Simulation summary

Formula	Space group	Case	Method	Result
Cu4ZnAl	C2/m	-	DFT-PBEsol	energy of formation -0.1 eV per atom
AlInGa2S4Se2	P1	-	vdW-DF2	energy of formation -0.8 eV per atom
Ga2Al2N3P	Cmm2	-	DFT-PBEsol	shear modulus (Hill average) 83.03 GPa; Young's modulus (Hill average) 210.4 GPa; Poisson's ratio (Hill average) 0.267; Vickers hardness (empirical estimate) 12.54 GPa; longitudinal speed of sound in a polycrystal 7.827 km/s
ZrIn2Ga	I4/mmm	at 0.5 GPa	PET-MAD-S 1.6 (machine-learned potential)	lowest optical phonon at the zone centre (negative if imaginary) 87.37 cm⁻¹